YNiSb in P63/mmc, on the lattice of YNiAs by PBEsol+DMFT -> largest long-lived d-shell local moment in the paramagnetic state 0.025 μ_B, instantaneous d-shell moment (maximum over sites) 0.920 μ_B, quasiparticle mass enhancement factor m*/m_b 1.054
ordered Zr₀.₅Ti₀.₅PtSi in P4̄m2 by PBEsol+DMFT -> largest long-lived d-shell local moment in the paramagnetic state 0.017 μ_B, instantaneous d-shell moment (maximum over sites) 1.565 μ_B
oP10-chromium tetraboride by PBEsol+DMFT -> largest long-lived d-shell local moment in the paramagnetic state 0.096 μ_B, instantaneous d-shell moment (maximum over sites) 1.766 μ_B, quasiparticle mass enhancement factor m*/m_b 1.109
palladium silver carbide (PdAgC₂) in R3̄m by PBEsol+DMFT -> largest long-lived d-shell local moment in the paramagnetic state 0.043 μ_B, instantaneous d-shell moment (maximum over sites) 0.967 μ_B, quasiparticle mass enhancement factor m*/m_b 1.006
Zr3Ag2PdAl3 in P-62m by PBEsol+DMFT -> largest long-lived d-shell local moment in the paramagnetic state 0.020 μ_B, instantaneous d-shell moment (maximum over sites) 0.776 μ_B, quasiparticle mass enhancement factor m*/m_b 1.001
V₂In intermetallic in I4/mmm by PBEsol+DMFT -> largest long-lived d-shell local moment in the paramagnetic state 0.275 μ_B, instantaneous d-shell moment (maximum over sites) 1.941 μ_B, quasiparticle mass enhancement factor m*/m_b 1.377
V₂CSn MAX phase in P6₃/mmc by PBEsol+DMFT -> largest long-lived d-shell local moment in the paramagnetic state 0.219 μ_B, instantaneous d-shell moment (maximum over sites) 1.819 μ_B, quasiparticle mass enhancement factor m*/m_b 1.261
PdIn intermetallic in P6/mmm by PBEsol+DMFT -> largest long-lived d-shell local moment in the paramagnetic state 0.020 μ_B, instantaneous d-shell moment (maximum over sites) 0.697 μ_B, quasiparticle mass enhancement factor m*/m_b 1.018
CoPd₅ intermetallic in P6̄2m by PBEsol+DMFT -> largest long-lived d-shell local moment in the paramagnetic state 1.952 μ_B, instantaneous d-shell moment (maximum over sites) 2.075 μ_B
vanadium molybdenum phosphide (VMoP₂) in Pmm2, superlattice with 1/1 periodicity by PBEsol+DMFT -> largest long-lived d-shell local moment in the paramagnetic state 0.162 μ_B, instantaneous d-shell moment (maximum over sites) 1.827 μ_B, quasiparticle mass enhancement factor m*/m_b 1.174
Mn6InGaC2 in Fm-3m, +2% uniaxial strain along [001], other dimensions held by PBEsol+DMFT -> largest long-lived d-shell local moment in the paramagnetic state 2.857 μ_B, instantaneous d-shell moment (maximum over sites) 3.199 μ_B
niobium(II) sulfide (NbS) in P6̄m2 by PBEsol+DMFT -> largest long-lived d-shell local moment in the paramagnetic state 0.107 μ_B, instantaneous d-shell moment (maximum over sites) 1.713 μ_B, quasiparticle mass enhancement factor m*/m_b 1.112
Cr₂In intermetallic in I4/mmm by PBEsol+DMFT -> largest long-lived d-shell local moment in the paramagnetic state 0.387 μ_B, instantaneous d-shell moment (maximum over sites) 2.048 μ_B, quasiparticle mass enhancement factor m*/m_b 1.457
Hf₃Pd intermetallic in P4/mmm by PBEsol+DMFT -> largest long-lived d-shell local moment in the paramagnetic state 0.004 μ_B, instantaneous d-shell moment (maximum over sites) 0.793 μ_B, quasiparticle mass enhancement factor m*/m_b 1.004
ruthenium germanide (Ru₅Ge) in P3̄m1, same cell size and shape as Fe₅Ge by PBEsol+DMFT -> largest long-lived d-shell local moment in the paramagnetic state 0.163 μ_B, instantaneous d-shell moment (maximum over sites) 1.580 μ_B, quasiparticle mass enhancement factor m*/m_b 1.200
magnesium cobalt antimonide (MgCoSb) in F4̄3m by PBEsol+DMFT -> largest long-lived d-shell local moment in the paramagnetic state 0.323 μ_B, instantaneous d-shell moment (maximum over sites) 1.350 μ_B, quasiparticle mass enhancement factor m*/m_b 1.538
chromium iridium selenide (CrIrSe) in Cmcm, same cell size and shape as CrIrTe by PBEsol+DMFT -> largest long-lived d-shell local moment in the paramagnetic state 0.209 μ_B, instantaneous d-shell moment (maximum over sites) 2.012 μ_B, quasiparticle mass enhancement factor m*/m_b 1.228
vanadium nitride (V₄N₃) in I4/mmm, same cell size and shape as Nb₄N₃ by PBEsol+DMFT -> largest long-lived d-shell local moment in the paramagnetic state 1.049 μ_B, instantaneous d-shell moment (maximum over sites) 2.041 μ_B, quasiparticle mass enhancement factor m*/m_b 2.171
scandium copper rhodium silicide (ScCuRhSi₂) in F222 by PBEsol+DMFT -> largest long-lived d-shell local moment in the paramagnetic state 0.076 μ_B, instantaneous d-shell moment (maximum over sites) 1.124 μ_B, quasiparticle mass enhancement factor m*/m_b 1.036
tantalum tungsten molybdenum phosphide (TaW₂MoP₄) in P3m1 by PBEsol+DMFT -> largest long-lived d-shell local moment in the paramagnetic state 0.095 μ_B, instantaneous d-shell moment (maximum over sites) 1.726 μ_B, quasiparticle mass enhancement factor m*/m_b 1.028
FeAlO4 in P21/c by PBEsol+DMFT (remark: not the ground state) -> largest long-lived d-shell local moment in the paramagnetic state 2.804 μ_B, instantaneous d-shell moment (maximum over sites) 3.075 μ_B
Mn₂Fe₄Al₃Sn₃ intermetallic in Imm2 by PBEsol+DMFT -> largest long-lived d-shell local moment in the paramagnetic state 2.689 μ_B, instantaneous d-shell moment (maximum over sites) 3.045 μ_B
PdNi intermetallic in R3̄m by PBEsol+DMFT -> largest long-lived d-shell local moment in the paramagnetic state 0.749 μ_B, instantaneous d-shell moment (maximum over sites) 1.054 μ_B, quasiparticle mass enhancement factor m*/m_b 3.215
RhNi₂Mg₃ intermetallic in P4/mmm by PBEsol+DMFT -> largest long-lived d-shell local moment in the paramagnetic state 0.056 μ_B, instantaneous d-shell moment (maximum over sites) 0.960 μ_B, quasiparticle mass enhancement factor m*/m_b 1.215